Task: estimate the DFT-r2SCAN result for Cs3KGe (space group I-43m, no. 217).
Answer: magnetic moment per atom 0.00 μB per atom

Task: estimate the r²SCAN+U with independent particles and r²SCAN+U's gap, at long wavelengths result for CaMnO3 (space group Cmcm, no. 63).
Answer: zero-frequency birefringence at the independent-particle level 0.283 and index of refraction n(λ → ∞) at the independent-particle level 2.59

Task: estimate the DFT-PBEsol result for Li3PtGe3 (space group P-4m2, no. 115).
Answer: V/N 15.3 A^3/atom

Task: estimate the DFT-r2SCAN result for CrTiN2 (space group Cmcm, no. 63).
Answer: largest atomic magnetic moment 2.66 μB, magnetisation μ_0M 0.00 T, magnitude of the spin polarization at the Fermi level 0.00 % and ferromagnetic stabilization energy relative to the lowest competing magnetic order -295 meV per magnetic atom

Q: What does DFT-r2SCAN give for InGeSiP (space group Cc, no. 9)?
A: The electronic dielectric permittivity ε_el (r2SCAN meta-GGA) is 13.39.

Q: What does DFT-r2SCAN give for Zn3BeAl8O16 (space group P6_3mc, no. 186)?
A: The magnetic moment per atom is 0.00 μB per atom.

Task: estimate the DFT-r2SCAN result for MgCu2Ge (space group Pnma, no. 62).
Answer: calculated bandgap energy 0.00 eV

Q: What does DFT-r2SCAN give for the (331) face of antifluorite Na2O?
A: The surface energy is 0.59 J m-2.

Task: estimate the DFT-r2SCAN result for Sc3Hf4Ir4Pt3Sb7 (space group R3m, no. 160).
Answer: magnetic moment per atom 0.00 μB per atom

Q: What does derived from AMSET without the carriers' screening of phonons (r²SCAN's bands fitted to HSE06's, with spin-orbit coupling), and from the phonons' Boltzmann equation (r²SCAN) give for SnSe2 (space group Fd-3m, no. 227) (temperature: 300)?
A: The maximum p-type thermoelectric figure of merit at 900 K (κ_L scaled from 300 K) is 1.19.

Task: estimate the DFT-PBEsol result for WRh2 (space group Cmcm, no. 63).
Answer: formation enthalpy -0.24 eV per atom

Q: What does DFT-r2SCAN give for VS (space group P6_3/mmc, no. 194)?
A: The largest atomic magnetic moment is 2.22 μB, the magnetisation μ_0M is 0.00 T and the ferromagnetic stabilization energy relative to the lowest competing magnetic order is -352 meV per magnetic atom.

Q: What does DFT-HSE06 give for GdAu3O6 (space group I4_1/a, no. 88)?
A: The calculated band gap in the presence of spin-orbit coupling is 2.85 eV.

Task: estimate the DFT (LDA) result for InPS4 (space group I-4, no. 82).
Answer: bulk modulus K 28 GPa

Task: estimate the r²SCAN+U result for AgPb2Ni2V3O12 (space group I4_1/acd, no. 142).
Answer: bulk modulus K 112 GPa

Task: estimate the r²SCAN+DMFT at 600 K, paramagnetic result for Ti4O5 (space group I4/m, no. 87) (double counting: following, kelvin: 600).
Answer: band gap of the paramagnetic state from DMFT 0.0 eV

Task: estimate the r²SCAN+rVV10 result for LiIn3AlP3TeS (space group Imm2, no. 44).
Answer: density 4.22 g/cc, energy relative to competing phases 51 meV/atom and cohesive energy (E_coh) 3.59 eV per atom

Q: What does G₀W₀@r²SCAN give for ZnAlSbTe (space group Pmn2_1, no. 31)?
A: The calculated direct–fundamental quasiparticle gap difference (G₀W₀, electron–hole interaction neglected) is 0.00 eV.

Task: estimate the DFT-HSE06 result for TbNbO4 (space group P2/c) (remark: 4f levels left out).
Answer: calculated E_g (direct) 5.33 eV

Task: estimate the Boltzmann equation in the hybrid HSE06 result for MgTa2O4 (space group Pnnm) (temperature: 300, grain: 20).
Answer: mean phonon thermal conductivity at 300 K from Boltzmann transport with the HSE06 hybrid functional 36.16 W m⁻¹ K⁻¹, κ_L along the lowest-κ direction at 300 K (HSE06, BTE) 9.47 W m⁻¹ K⁻¹, anisotropy factor κ_lat(max)/κ_lat(min) at T = 300 K from the BTE with the HSE06 hybrid functional 5.80, average phonon linewidth-to-frequency ratio at 300 K from the Boltzmann transport equation with HSE06 0.70 %, wave-like tunneling fraction of κ_L at 300 K from the Boltzmann transport equation with HSE06 0.49 % and average lattice thermal conductivity at 300 K for a grain size of 20 nm (HSE06) 9.3 W m⁻¹ K⁻¹

Q: What does HSE06+D3 give for SrBi2O4 (space group C2/m)?
A: The calculated bandgap energy is 3.72 eV.

Task: estimate the Boltzmann equation in r²SCAN result for LiBa2AgB2S6 (space group P21/c) (temperature: 300).
Answer: isotropic average of the lattice thermal conductivity tensor at 300 K (Boltzmann transport, r2SCAN meta-GGA) 0.35 W m⁻¹ K⁻¹, r2SCAN BTE phonon thermal conductivity κ_ph in the direction of poorest heat conduction at 300 K 0.28 W m⁻¹ K⁻¹, ratio of κ_L in the most conductive direction to that in the least conductive at 300 K (Boltzmann transport, r²SCAN) 1.37, average frequency-normalised phonon broadening at 300 K at the r2SCAN level 7.6 % and relative coherence contribution to the lattice thermal conductivity at 300 K (r2SCAN) 58 %

Q: What does DFT-r2SCAN give for alpha-PbO2-type SnO2 (space group Pbcn, no. 60) (temperature: 300)?
A: The lattice thermal conductivity κ_L in the c direction at 300 K from the phonon BTE with the r2SCAN functional is 31.28 W m⁻¹ K⁻¹.
In the lab, SnO2 (tetragonal, P42/mnm) shows a thermal conductivity of 51.4 W/(m K) (single crystal, along c, 298 K, laser flash).

Task: estimate the the Boltzmann equation for a metal (r²SCAN, scaled by Ziman's formula, with PBEsol's spin-orbit correction) result for TiAl3-type TaPt3 (spin-orbit: if heavy).
Answer: r2SCAN Ziman electron-phonon resistivity at 77 K, SOC-corrected where applicable 2.50 micro-ohm cm